## orthorhombic Sn$_{2}$InSbSe$_{5}$ [Cmc2$_{1}$, no. 36], 2D slab, 1L
rVV10 results
mean distance to the nearest neighbour: 2.718 Å
height between the outermost atoms: 13.13 Å
lattice constant a: 4.091 Å
lattice constant b: 13.18 Å

## tetragonal Ti$_{3}$V$_{2}$CN$_{4}$ [I4mm, no. 107], neutral vanadium vacancy (Vac$_\text{V}$) (next to 6 N), pure-element reservoirs, 50-atom supercell
LDA results
remark: doubtful: it includes the strain energy of another functional's geometry
formation energy: 2.18 eV

## (001)-oriented orthorhombic Fe$_{2}$GeO$_{5}$ surface [Cmcm, no. 63], t$_{film}$ = 14.2 Å
r2SCAN results
surface energy: 1.16 J/m2

## Mn3Cr8Si5 [Pm-3m]
LDA results
remark: doubtful
net magnetic moment: 0.03 μB/atom